DD-PBE0 on HSE06 geometries predicts that Ca on Al's site next to Ti on Al's site in wurtzite AlN [P63mc] (charge -1, spin 1/2, about Cs symmetry, nucleus: Al with 4 N at 1.86 to 1.90 Å, 3.12 Å from the atom with the most spin, mean of 2 alike) (remark: the isotropic part lacks core polarization) has an isotropic ²⁷Al hyperfine coupling a of 7.53 MHz and an axial ²⁷Al hyperfine coupling b (A∥ = a + 2b) of 0.87 MHz.